Simulation summary

Formula & Symmetry & System & Theory & Result \\
\hline
InAlPSb & Pmm2, orthorhombic & +2.4% uniaxial strain along [001] & PBEsol+D3(BJ) & total energy per atom referenced to zero strain 2.523 meV/atom; longitudinal stress in uniaxial tension (+) or compression (−) 1.351 GPa \\
GaAl4P5 & Cm & -1% biaxial strain in the (001) plane & PET-OMAD-S+D3(BJ) (machine-learned potential) & total energy per atom referenced to zero strain 1.785 meV/atom; half-trace of the in-plane stress tensor (compression negative) -1.451 GPa \\
L12 Fe₃Ni & - & -1.2% biaxial strain in the (111) plane & PET-OMat-S (machine-learned potential) & total energy per atom referenced to zero strain 3.750 meV/atom; half-trace of the in-plane stress tensor (compression negative) -5.222 GPa \\
V₂WCN₂ & Amm2, orthorhombic & +1.5% biaxial strain in the (001) plane & PET-OMat-S (machine-learned potential) & total energy per atom referenced to zero strain 9.784 meV/atom; half-trace of the in-plane stress tensor (compression negative) 10.94 GPa \\